First-principles data

ordered LaYP0.5Sb0.5Bi in P2/m; r²SCAN; smallest first-neighbour distance of lanthanum: 3.039 Å; maximum distance from La to its first-shell neighbors: 3.267 Å